- ScHSSe [Cmc21]: r²SCAN+D3(BJ) effective mass of electrons 1.01 m0
- CsScTe$_{2}$O$_{8}$ [P$\bar{3}$m1]: GGA-PBEsol effective mass of electrons 0.56 m0
- zinc blende cadmium sulphide, sheared by +2.25% between the [110] and [001] axes: HSE effective mass of electrons 0.17 m0; vs measured: unstrained CdS (hexagonal, P63mc): electron mass = 0.21 m_e
- BeHgS$_{2}$ [R3m]: r²SCAN effective mass of electrons 0.17 m0
- C5H4P2O3Te2 [P-1]: HSE06+D3(BJ) (remark: doubtful) effective mass of electrons 4.17 m0
- MgPb$_{3}$S$_{4}$ [P4/mmm]: optB86b-vdW effective mass of electrons 0.15 m0
- AuSbTe [C2/c]: HISS effective mass of electrons 0.59 m0
- Pb$_{3}$Hg$_{2}$SSe$_{4}$ [R3m]: r²SCAN effective mass of electrons 0.11 m0
- trifluorophosphine (PF$_{3}$) [Ama2], +0.75% (100) biaxial strain: PBEsol+D3 effective mass of electrons 1.74 m0
- AlGa$_{2}$PAs$_{2}$ [Imm2]: HSEsol (remark: doubtful) effective mass of electrons 0.34 m0
- SrH$_{2}$F$_{4}$ [Fddd], in the unit cell of CaH$_{2}$F$_{4}$: r²SCAN effective mass of electrons 0.56 m0
- Li2Ta2SeTe3 [P3m1], at 2 GPa: WC effective mass of electrons 0.42 m0
- NaAuO2 [Cmcm], +1% uniaxial strain along [010]: r²SCAN effective mass of electrons 0.76 m0
- Sn$_{2}$HfS$_{6}$ [C2/m]: rev-vdW-DF2 effective mass of electrons 0.67 m0
- CClSb [I4mm], under an applied pressure of 1.5 GPa: MS2 effective mass of electrons 0.82 m0
- Zn$_{3}$HgSSe$_{3}$ [Cm]: GGA-PBEsol effective mass of electrons 0.06 m0
- GeSi$_{13}$ [Cm]: r²SCAN (remark: doubtful) effective mass of electrons 0.26 m0
- BaSe2Mo2O11 [Cmc21], +2.25% biaxial strain in the (010) plane, other dimensions held: optB88-vdW effective mass of electrons 2.41 m0
- copper aluminum telluride (CuAlTe$_{2}$) [I$\bar{4}$2d], -2.25% uniaxial deformation along [001]: r²SCAN effective mass of electrons 0.45 m0
- Tl$_{2}$LaAcTe$_{3}$Se [P1]: r²SCAN effective mass of electrons 0.78 m0
- Zn$_{2}$Cd$_{2}$MgO$_{5}$ [C222$_{1}$]: r²SCAN effective mass of electrons 0.19 m0
- PbNiLuLi [F$\bar{4}$3m]: rev-vdW-DF2 (remark: doubtful: the gap is so narrow that the bands may be inverted) effective mass of electrons 0.64 m0
- C$_{17}$H$_{22}$B$_{10}$ [P$\bar{1}$]: LDA (remark: doubtful) effective mass of electrons 5.56 m0
- P$_{4}$SO$_{6}$ [P2$_{1}$/c], under an applied pressure of 2 GPa: rVV10 effective mass of electrons 1.32 m0